Computed values

With DFT (PBEsol), we obtain for Ag substituting for Pd (next to 12 Pd) in CoPd3 (P4/mmm) (1 in 24) a unit-cell parameter a of 2.701 Å, a unit-cell parameter c of 7.519 Å, an average bond length at the dopant site (12 nearest neighbors) of 2.768 Å and a change in average atomic volume of 0.447 %.
Calculations on sulfur-site silicon (site 1 of 3) in wurtzite-stannite CZGS (#31) (1 in 16) with MACE-MPA-0 (machine-learned potential) yield a ΔE_sub of 1.81 eV.